Calculated properties

r2SCAN meta-GGA gives tetragonal ZnPtPd (I4mm, tetragonal) an interband ε2 averaged over 800–2500 nm of 22. r2SCAN meta-GGA gives Y3Al (Immm) an interband ε2 averaged over 800–2500 nm of 31. r2SCAN meta-GGA gives HfPd2Cu (Pmmn) an interband ε2 averaged over 800–2500 nm of 20. r2SCAN meta-GGA gives tetragonal Sn3Ni2Y (I4/mmm, tetragonal) an interband ε2 averaged over 800–2500 nm of 32. r2SCAN meta-GGA gives monoclinic Y6Si2TeS3 (C2/m, monoclinic) an interband ε2 averaged over 800–2500 nm of 8.7. r2SCAN meta-GGA predicts that tetragonal GaPt6Pd2 (P42/mnm, tetragonal) has an interband ε2 averaged over 800–2500 nm of 59. r2SCAN meta-GGA predicts that monoclinic Pt4RhMo (C2/m, monoclinic) has an interband ε2 averaged over 800–2500 nm of 79. r2SCAN meta-GGA predicts that hexagonal Rh6CaGe4 (P-6m2, hexagonal) has an interband ε2 averaged over 800–2500 nm of 36.